Simulation summary

Within r2SCAN + T-matrix and Boltzmann transport, the point defect Cr<sub>B</sub> in zinc-blende BP (F-43m, #216) (charge +1, 2 unpaired electrons, no free-carrier scattering, 1e20 defects/cm³) (remark: this method missed its lab check on dopants that give free carriers; leaves out scattering by the defect's spin or reorientation) is found to have an average inverse relaxation time for phonon-defect scattering at 1.5 THz of 0.22 ns⁻¹, an average inverse relaxation time for phonon-defect scattering at 2 THz of 0.81 ns⁻¹, an average inverse relaxation time for phonon-defect scattering at 3 THz of 8.5 ns⁻¹, an average inverse relaxation time for phonon-defect scattering at 4 THz of 400 ns⁻¹, an average inverse relaxation time for phonon-defect scattering at 6 THz of 97 ns⁻¹ and an average inverse relaxation time for phonon-defect scattering at 8 THz of 160 ns⁻¹.

A surface Zn atom (bonded to 4 O; 2.6 Å below the adsorbate-free surface's top heavy atom) beside intact adsorbed HfCl4 on non-crystalline InGaZnO<sub>4</sub> carrying 6.9 OH per nm² of surface (coverage 0.86 per nm²) was studied in HSE06 ΔSCF on r2SCAN+rVV10 geometries (remark: its lab check passed, but had no case like this; one small patch, and a learned potential made the glass; the surface is metastable, as it has a lower form; its calibration, in a metal, may not carry over; a bond of the surface opens), where its E<sub>B</sub>(Zn 2p3/2) (adsorbate-free surface E<sub>vac</sub> = 0, calibrated to one experimental line) equals 1025.83 eV.

Within transition-state theory on HSE06-D3(BJ)//r2SCAN+rVV10, trimethoxy(propyl)silane adsorbed on non-crystalline HfO<sub>2</sub> with 6.7 surface OH groups per square nanometer (1.19 nm² cell) (remark: not checked against measurements; one patch of a glass that a learned potential made) is found to have a molecular desorption activation energy from the local Arrhenius slope at 250 °C of 1.51 eV, a log10(k<sub>des</sub>/s⁻¹) for molecular desorption at 150 °C of 2.7, a log10(k<sub>des</sub>/s⁻¹) for molecular desorption at 250 °C of 6.2, a log10(k<sub>des</sub>/s⁻¹) for molecular desorption at 350 °C of 8.5 and a log10(k<sub>des</sub>/s⁻¹) for molecular desorption at 450 °C of 10.1.

Within r2SCAN+rVV10, the reaction O-H* + MoOCl4 → O-MoOCl3* + HCl at a full inhibitor layer of (dimethylamino)trimethylsilane (bound by SiMe3(NMe2) + H* → SiC3H9* + C2H7N; 2.8 per nm²) on non-crystalline SiO<sub>2</sub> with 4.1 surface OH groups per square nanometer (1.45 nm² cell) (remark: one patch of a glass that a learned potential made; the slab has a lower form) is found to have an interatomic distance between the reacting hydrogen and chlorine atoms at the transition state of 1.63 Å, an interatomic distance between the reacting molybdenum and oxygen atoms at the transition state of 2.17 Å, an interatomic distance between the reacting oxygen and hydrogen atoms at the transition state of 1.10 Å and an interatomic distance between the reacting molybdenum and chlorine atoms at the transition state of 3.34 Å.